polar orthorhombic (Pca21) Hf0.5Zr0.5O2 with Mg on 3.12% of the cation sites and compensating vacancies on 1.56% of the O sites, (001) film at -1% biaxial strain, one quasi-random Zr16Hf15MgO63 cell by r2SCAN (remark: not checked against measurements) → direction-averaged clamped-strain static permittivity 22.7, ε$_{zz}$^S (static, z along the film normal) 24.7, mean electronic dielectric constant 4.81, static dielectric constant for E ∥ a (long axis), clamped cell 19.6, ε$_{b}$ at fixed strain (static) 23.7, ε$_{33}$^S (static, polar axis c) 24.7
TS2 (aqueous Si–O cleavage by H$_{2}$F$_{3}$⁻, Si(OSiH$_{3}$)F$_{2}$-OSiH$_{3}$ cluster model of SiO$_{2}$), 3 further explicit waters, etchant at 1 mol/L, associative path; at this point: Si-F forms and 2 H transfers by B3LYP-D4/C-PCM → Si–O distance to the leaving group 1.730 Å, magnitude of the unstable-mode frequency 120 cm⁻¹, forming Si–F bond distance 2.294 Å, forming bond–leaving group bond angle 82 degrees
gaseous SbMe2(SMe)⁻, doublet, anion of: (methanethiolato)dimethylantimony by ωB97X-D3(BJ) → zero-point vibrational energy 2.994 eV
net reaction RuO$_{4}$(gas) + 4 HCOOH(gas) → Ru(solid) + 4 CO$_{2}$(gas) + 4 H$_{2}$O(gas) by ωB97M(2) with measured sublimation enthalpies (remark: the same calculation in ωB97M-V missed its lab check) → heat of reaction at 298 K (ΔH) -7.90 eV
gas-phase dissociative electron attachment e⁻ + BH(NEtMe) → B(NEtMe) + H⁻ by CCSD(T)//ωB97X-D3(BJ) (remark: not checked against measurements) → thermochemical threshold at 0 K 2.18 eV
Si(100)-(2×1):H with one H per dimer atom, etch step (*Si)2(*SiH)SiH + H(g) → (*Si)(*SiH)SiH2 + *Si (H• breaking the Si-Si back bond; doped with P; P in place of a subsurface Si, two bonds from the site), cell area 1.18 nm² by r2SCAN+rVV10 (remark: this method missed its lab check on barriers; for very heavy doping, and the dopant's effect is uncertain by about 0.1 eV; no saddle was found; semilocal DFT tends to lower or remove radicals' barriers) → ΔE‡ relative to the initial state of the path 0.00 eV
reaction Ta(N(CH3)2)4N* + H* → Ta(N(CH3)2)3N* + HN(CH3)2* on N-terminated ε-TaN(10-11) by r2SCAN+rVV10//rev-vdW-DF2 (remark: this method puts whole depositions too far uphill) → ΔE$_{rxn}$ (species adsorbed separately) -0.84 eV
amorphous InGaZnO$_{4}$ with a low mass density of 4.75 g cm⁻³, O atom (bonded to 2 In and 2 Zn; 2.62 Å from the defect) at an O vacancy (charge 0; the missing O was bonded to 2 In and 1 Ga; nearest metals Ga at 1.4 Å, In at 1.7 Å, In at 2.3 Å, Ga at 3.3 Å and Zn at 3.8 Å) by r2SCAN (remark: such values missed their lab check; a learned potential made the glass; the sign means little, as η is near 1) → ¹⁷O quadrupolar coupling constant C_Q 3.00 MHz, quadrupolar asymmetry 0.99
cubic indium oxide, Mg substituting for In, In(C2) site, q = -1 by r2SCAN → Mg off-site displacement Δr 0.01 Å
the gas-phase dissociation FeCp(SiH3)(CO)⁻ → FeCp(SiH3)⁻ + CO by ωB97M-V//ωB97X-D3(BJ) (remark: not checked against measurements; far from the other functionals) → dissociation energy (T = 0 K) 1.00 eV
TiO$_{2}$:Zr (rutile, 1 Zr_Ti in 8 f.u.), (110) film at -2% biaxial strain, space group Imm2 by r2SCAN+rVV10 (remark: not checked against measurements; for one orientation of the dopants) → strain energy relative to the unstrained cell 40.1 meV per formula unit, avg. in-plane stress (tensile +, compressive −) -11.0 GPa
amorphous SiO$_{2}$ surface bearing 4.1 OH groups per nm², reaction O-[C3H9Si]* + Ir(acac)3 → O-Ir(acac)2* + [C3H9Si]acac (Ir(acac)3 = tris(acetylacetonato)iridium) at a full inhibitor layer of (dimethylamino)trimethylsilane (bound by SiMe3(NMe2) + H* → SiC3H9* + C2H7N; 2.8 per nm²), surface cell area 1.45 nm² by optB88-vdW//r2SCAN+rVV10 (remark: not checked against measurements; crowded by its periodic images; from a constrained structure, not a true saddle; one patch of a glass that a learned potential made; the slab has a lower form) → barrier height measured from the adsorbed state 4.98 eV
the gas-phase dissociative electron attachment e⁻ + CrO → Cr⁻ + O by CCSD(T)//ωB97X-D3(BJ) (remark: not checked against measurements; some of this molecule's thresholds have a large triples correction) → thermochemical threshold at 0 K 3.95 eV
amorphous In-Ga-Zn oxide (In:Ga:Zn = 3:1:2), O atom (neighbours Zn at 2.02 Å (which has 4 O), Zn at 2.02 Å (4 O), In at 2.08 Å (5 O), In at 2.10 Å (5 O); 2.67 Å from the defect) at an O vacancy (charge +2; the missing O was bonded to 4 In; nearest metals In at 2.0 Å, In at 2.3 Å, In at 2.4 Å, In at 2.4 Å and Ga at 3.3 Å) by r2SCAN (remark: such values missed their lab check; a learned potential made the glass; includes a lasting rearrangement of the glass; the sign means little, as η is near 1) → ¹⁷O quadrupolar coupling constant C_Q 3.22 MHz, quadrupolar asymmetry 1
4H-silicon carbide, Ca substituting for Si, +1 charge state with 3 unpaired electrons, at the Si k site of the 4H polytype, orientationally averaged, excluding scattering by free carriers by HSE06 (partly with r2SCAN force constants) + T-matrix and Boltzmann transport (remark: the same calculation in r2SCAN missed its lab check on dopants that give free carriers; the defect's scattering is probably a little low; leaves out scattering by the defect's spin or reorientation; from a small supercell, whose images affect the defect strongly) → lattice thermal conductivity at 300 K for a defect concentration of 1 × 10¹⁷ cm⁻³ 466 W m-1 K-1, lattice thermal conductivity (LTC) with 1 × 10^18 defects/cm^3 at T = 300 K 430 W m-1 K-1, lattice thermal conductivity (LTC) with 1 × 10^19 defects/cm^3 at T = 300 K 326 W m-1 K-1, κ$_{ph}$ (T = 300 K, N$_{def}$ = 1 × 10²⁰ cm⁻³) 161 W m-1 K-1
gas-phase ligand exchange Al(CH3CH(CH3)O)(CH3)2 + SiH3N(CH3)2 → Al(CH3CH(CH3)O)(N(CH3)2)(CH3) + SiH3CH3 by r2SCAN-D4//ωB97X-D3(BJ) (remark: not checked against measurements) → reaction enthalpy ΔH$_{r}$ (298 K) -42.5 kJ mol⁻¹
adsorbed C$_{2}$H$_{5}$ on the (0001) surface of cobalt, supercell area of 0.85 nm² by RPBE//rev-vdW-DF2 (remark: not checked against measurements; a forced packing, past saturation) → E$_{f}$ per adsorbate at 10.6 nm⁻² (average, referenced to CH$_{4}$(g) and H$_{2}$(g)) 3.48 eV
a-SiN:H with 20 at.% H (Si$_{44}$N$_{62}$H$_{26}$ model), reaction Si-H + H2O → Si-OH + H2 of one molecule with one Si-H bond, at one Si–H bond of length 1.49 Å chosen for a low saddle-point energy, with nearest neighbours 1 H and 3 N for the attacked atom and 1 Si for the leaving atom by PBE0-D3(BJ) on r2SCAN+rVV10 geometries (remark: barely checked against measurements; the glass is a bond-switching model; probably about 0.2 eV too low, to judge by coupled cluster on molecules) → saddle-point energy (isolated molecule + pristine glass taken as zero) 0.70 eV, E$_{act}$ with respect to the molecule's most favorable state next to the bond 0.57 eV
amorphous HfO$_{2}$ surface bearing 6.7 OH groups per nm², reaction O-H* + SnCl4 → O-SnCl3* + HCl, 1.19 nm² supercell, gas pressure 10 Pa by transition-state theory on r2SCAN+rVV10 (remark: this method missed its lab check on sticking probabilities; a lower path may exist; one patch of a glass that a learned potential made; the saddle may be that of another motion) → Arrhenius activation energy referenced to the adsorbed state at 250 °C 1.43 eV, log10 of the attempt frequency for reaction from the adsorbed state in s⁻¹ at 250 °C 13.7, common logarithm of the forward reaction rate coefficient (per second, from the adsorbed state) at 250 °C 0.0, log k$_{b}$ (base 10, backward reaction, s⁻¹) at 250 °C 12.6, log10 of the reactive sticking coefficient at 250 °C 0.0
tetragonal (P42/nmc) HfO2 with Gd on 12.5% of the cation sites and compensating vacancies on 3.12% of the O sites, clamped to the polar phase's (001) plane at 0% biaxial strain, in its own lowest orientation, one quasi-random Hf28Gd4O62 cell by r2SCAN (remark: not checked against measurements; the tetragonal cell is distorted, and is tetragonal only on average) → shortest edge length of the pseudo-cubic unit cell 5.077 Å, intermediate pseudo-cubic cell parameter 5.138 Å, longest pseudocubic axis 5.274 Å
amorphous TiO$_{2}$ surface bearing 4.1 OH groups per nm², tetrakis(dimethylamido)hafnium adsorbed on a full inhibitor layer of 3-hexyne (bound by hexyne + H* → C6H11*; 2.7 per nm²), less one molecule per cell,, surface cell area 1.46 nm² by r2SCAN+rVV10 (remark: not checked against measurements; it binds more strongly between the inhibitors; one patch of a glass that a learned potential made) → molecular ΔE$_{ads}$ (negative for binding) -0.89 eV
3C-SiC:Te (F-43m, [Te] = 1.5×10²¹ cm⁻³, 3.12% of Si sites), regular array of uncharged dopant atoms, r2SCAN-optimized cell of the undoped host, site point group -43m, spin-orbit effects omitted by HSE06 on r2SCAN geometries (remark: this method missed its lab check; another form is close in energy, and other methods may prefer it) → theoretical electron-induced band gap change in the pristine host (jellium model, equal carrier density) -0.103 eV, optical effective mass for the same electron doping modelled by a uniform neutralising background instead of dopants 0.393 m0, bare free-carrier plasmon energy of the impurity-free host with the same number of added electrons in jellium 3.25 eV
Mo(CH$_{3}$)Cl$_{2}$* dissociation into MoCl$_{2}$* and CH$_{3}$* on Mo(110) by rev-vdW-DF2 → TS Mo···C distance (bond cleavage) 2.87 Å, imaginary frequency of the transition state (magnitude, rigid slab) 96 cm⁻¹, net Bader charge on the adsorbate in the activated complex -1.33 e, ΔE$_{ZPE}$‡ for the forward reaction -0.02 eV
SiHBr3 adsorbed on Si-terminated tetragonal WSi2(112) by optB88-vdW//rev-vdW-DF2 (remark: the same calculation in rev-vdW-DF2 missed its lab check) → surface binding energy of the adsorbate, E$_{b}$ (negative if bound) -0.62 eV, reaction energy to form it from the gases HBr, SiH$_{4}$ and H$_{2}$ -2.98 eV
zirconium nitride (No. 225), oxygen atoms randomly occupying nitrogen lattice sites, defect-to-lattice-site ratio 12.0:100, corresponding to 24% of the nitrogen positions by PBEsol → mass density 7.43 g cm⁻³, (V − V$_{perfect}$)/V$_{perfect}$ at equal number of lattice sites (uncertainty ≥ 0.5 pp) 0.0 %
a-In-Zn-O (cation ratio In:Zn = 5:1), In atom (bonded to 5 O; 3.40 Å from the defect) at interstitial H (charge -1; as H on metal; nearest metals In at 1.9 Å, In at 2.3 Å, Zn at 2.6 Å, Zn at 2.9 Å and In at 3.2 Å) by r2SCAN (remark: not checked against measurements; a learned potential made the glass; usually not the lowest form at this charge; without the cell's charged background, about 0.2 eV higher per unit of positive charge; with the core hole its sign may differ) → initial-state chemical shift of the In 1s binding energy from its mean in the defect-free film 0.10 eV, initial-state chemical shift of the In 1s XPS binding energy from the same atom's defect-free value 0.13 eV
C (Fd-3m), N on C's site next to Si on C's site, charge +1, atom: Si with 1 N at 1.72 Å and 3 C at 1.72 Å, part of the defect by HSE06 ΔSCF on r2SCAN geometries (remark: such values missed their lab check; the frozen core may make Si's shifts 10 to 20% too large) → Si 2p binding energy minus that of silicon substituting for carbon in charge state 0 1.96 eV
gas-phase reaction Ni(dmamp)2 + HF → NiF(dmamp) + Hdmamp, dmamp: 1-dimethylamino-2-methyl-2-propoxo by transition-state theory on PBE0-D3(BJ) (remark: not checked against measurements; the saddle lies below the separated products; a ground state's spin is unsure; the reactants first form a complex; the products need a change of spin; the barrier from the reactants' complex may be much higher) → log10 of the reaction frequency per molecule (s⁻¹) in 100 Pa of co-reactant at 200 °C 6.5, log10 of the reaction frequency per molecule (s⁻¹) in 100 Pa of co-reactant at 300 °C 5.9, log10 of the reaction frequency per molecule (s⁻¹) in 100 Pa of co-reactant at 400 °C 5.4
bare Cu(111), surface Cu atom (bonded to 9 Cu, and to Mo of the adsorbate; 0.1 Å below the adsorbate-free surface's top heavy atom) beside intact adsorbed MoOCl4, coverage 1.14 per nm² by r2SCAN ΔSCF on r2SCAN+rVV10 geometries (remark: its lab check passed, but had no case like this; at best metastable, as a reacted form is lower) → Cu 2p3/2 core-electron binding energy (CEBE) from E$_{F}$ on a scale anchored to one measured line 932.83 eV, E$_{B}$(Cu 2p3/2) − E$_{B}$(substrate Cu 2p3/2) 0.02 eV, initial-state part of BE(Cu 2p3/2) − BE(substrate Cu 2p3/2) -0.26 eV, final-state contribution to the Cu 2p3/2 core-level shift relative to the substrate peak 0.28 eV
gas-phase ion-pair dissociation e⁻ + CHClBr → CHBr⁺ + Cl⁻ + e⁻ by CCSD(T)//ωB97X-D3(BJ) (remark: not checked against measurements) → thermochemical threshold at 0 K 9.00 eV
Ni$_{5}$Al$_{3}$ (No. 65), vacancy on the Al sublattice, a < b setting by RPBE (remark: the same calculation in r2SCAN missed its lab check on diffusion in compounds; a lower path may exist) → activation energy for migration along [100] 2.18 eV, activation energy for diffusion along a (formation + migration), stoichiometric crystal at 300 °C 3.51 eV
gas-phase dissociation EtCOMe → CH3CO + C2H5, parent molecule: 2-butanone by ωB97M-V//ωB97X-D3(BJ) (remark: not checked against measurements) → BDE at 0 K 3.52 eV